| Formula | Case | Functional | Remark | Oxygen-17 quadrupolar coupling C_Q [MHz] |
|---|---|---|---|---|
| amorphous gallium zinc oxide with an atomic Ga:Zn ratio of 5:1 | O atom (bonded to 3 Ga at 1.87 to 1.95 Å), non-defective cell, melt-quench realization 5 | r2SCAN with semicore states | such values missed their lab check; a learned potential made the glass | 5.72 |